Ge4Si7C [P3m1] (+1.5% biaxial strain in the (0001) plane) was studied in HISS, where its average volume per atom equals 19.5 Å³ per atom. Within GGA-PBEsol, GeSi2O6 [C222] (+1.6% biaxial strain in the (001) plane) is found to have an average volume per atom of 15.0 Å³ per atom. ordered Sn₀.₅Ge₀.₅Bi₂Te₄ [Cm] (-1.5% strain applied along the [010] axis) was studied in r2SCAN+D3(BJ), where its average volume per atom equals 33.3 Å³ per atom. Within MACE-MPA-0 (machine-learned potential), ordered CdS₀.₂₅Se₀.₅Te₀.₂₅ [P4/mmm] (4.5 GPa) is found to have an average volume per atom of 22.8 Å³ per atom.